Within HSE06, TlAlF$_6$ [R$\bar{3}$] is found to have a theoretical band gap of 5.38 eV.

Mg$_3$Be$_4$Te$_7$ [C2] was studied in derived from a search for surface states (r2SCAN+rVV10) (remark: may differ on a face or cut of like energy), where its share of the crystal's semilocal gap that the face keeps equals 97 %.

InBrCl$_2$ [Fddd] was studied in HSE06, where its theoretical band gap equals 4.15 eV.

the tetragonal tungsten silicide (110) surface [I4/mmm] was studied in the study of adsorption in HSE06+D4 (starting from r2SCAN's structures), where its adsorption energy of H by HSE06+D4 equals -0.42 eV, its adsorption energy of Cl by HSE06+D4 equals -1.48 eV and its adsorption energy of H less that of Cl by HSE06+D4 equals 1.06 eV.

Within r²SCAN, AgCu6O8 [Pmn21] is found to have a density of 6.13 g/cm³, an energy above competing phases of 53 meV/atom, a cohesive energy of 3.86 eV/atom and a states at Fermi level of 0.27 per eV per atom.

The (10-10) surface of NiAs-type BeTe [P63/mmc] was studied in r2SCAN+rVV10 (remark: perhaps lowered by a distortion), where its surface energy equals 0.30 J/m².

the LiCaN (201) surface [Pnma] was studied in r²SCAN, where its surface energy equals 0.89 J/m².

Within r²SCAN, Na7MgScGe4Se12 [P2] is found to have a density of 3.94 g/cm³, an energy above competing phases of 20 meV/atom and a cohesive energy of 3.44 eV/atom.

MgIn$_4$ [I4/mmm] was studied in r2SCAN+rVV10, where its net magnetic moment equals 0.00 μB per atom.

BaSc4Ru3Sb [P4/nmm] was studied in r²SCAN, where its formation energy equals -0.76 eV per atom.

Within HSE06, Rb$_2$CdO$_2$ [Pbcn] is found to have a theoretical least direct gap of 2.77 eV.

Within r²SCAN, Ag$_6$CrCl$_8$ [I4/mmm] is found to have a theoretical band gap of 0.83 eV.